Computed values

Formula; Space group; Case; Theory; Remark; Result; measured
NbCu2Co; P4/mmm; -; PBEsol; -; "D(E) averaged from about 0.2 eV below to about 0.2 eV above E_F 1.107 states/eV per atom; average electron speed at the Fermi level 2.997 10⁵ m/s"; -
Ta2W2Cu; I4/mmm, No. 139; -; r2SCAN+rVV10; doubtful: it includes the strain energy of another functional's geometry; formation energy per atom 0.07 eV per atom; -
C3H6Cl6Si3; P-1, No. 2; at a pressure of 0.5 GPa; rVV10; -; lowest zone-center optical phonon frequency (negative if imaginary) 45.53 cm⁻¹; -
CO2; R-3c, No. 167; at a pressure of 0.5 GPa; mBEEF; -; calculated lowest direct bandgap 7.387 eV; -
HfTiCu; Cmmm; -; optB88-vdW; -; atomic volume 17.0 Å3/atom; -
SrLaCu2Ge12; I4/mmm, No. 139; -; PBEsol; -; formation energy per atom -0.08 eV per atom; -
tetragonal LaVO4; -; +1.5% equibiaxial strain in (001); HSE06; -; "calculated lowest direct bandgap 4.700 eV; energy difference ΔE with respect to the unstrained lattice 3.344 meV atom⁻¹; average in-plane stress (tensile positive) 2.538 GPa"; -
LiCd2GaS4; I-4, No. 82; -; HSE06; -; "calculated lowest direct bandgap 3.032 eV; orientationally averaged effective hole mass (harmonic average) 0.530 mₑ"; -
CrCu2; I4/mmm; -; rev-vdW-DF2; -; total magnetic moment per atom 0.00 μB per atom; -
CrS; P6_3/mmc, No. 194; -; HSE06; not the ground state; calculated E_g 0.00 eV; -
ordered Sn0.4Ge0.3Si0.3; Imm2, No. 44; -; r2SCAN; -; D(E) averaged from about 0.2 eV below to about 0.2 eV above E_F 0.029 states/eV per atom; -
PbAs; C2/m; -; optB88-vdW; -; calculated E_g 0.00 eV; -
Sr5Ga5Pb; P-6m2, No. 187; -; PET-MAD-S 1.6 (machine-learned potential); -; atomic volume 27.9 Å3/atom; -
BeHg3SeTe3; Amm2, No. 38; -; PBEsol; -; atomic volume 29.7 Å3/atom; -
β-Nb2C; P-31m; +1.12% shear strain between [11-20] and [1-100]; HSE06; -; calculated E_g 0.00 eV; unstrained NbC0.5 (alloy, orthorhombic): band gap = 0 eV (a metal, no gap)
C10H34N4Na2O22P4; P-1, No. 2; -; DD-r2SCANH; -; calculated lowest direct bandgap 7.756 eV; -
W5V3; Cmmm, No. 65; -; r2SCAN; -; real refractive index (193 nm) 1.204; -
ordered CaAuGa1.5Al0.5; Cm, No. 8; -; PBEsol; -; formation energy per atom -0.62 eV per atom; -
AgCu6; R-3m, No. 166; -; r2SCAN; -; "mass per unit volume 9.366 g cm⁻³; average distance from each atom to its closest neighbor 2.452 Å; a 4.111 Å; cell length c 17.78 Å; mean Ag-site bond distance (CN = 8) 2.559 Å"; -
SrLaAgSe3; C2/m, No. 12; +0.75% equibiaxial strain in (010); PBEsol; -; calculated lowest direct bandgap 0.818 eV; -
B-Ta2O5; C2/c; -2% biaxial strain in the (100) plane; evGW@r2SCAN; -; calculated E_g 5.17 eV; Ta2O5 (phase not stated): band gap = 4.0 eV (n-type)
C54 RuAl2; -; -; AM05; -; atomic volume 13.7 Å3/atom; -
Hf2ZrO; Cc; +0.5% biaxial strain in the (001) plane; MACE-MPA-0 (machine-learned potential); -; atomic volume 17.6 Å3/atom; -
C14H12O8S4; P-1, No. 2; +1% equibiaxial strain in (001); rVV10; doubtful; effective mass of electrons 3.17 mₑ; -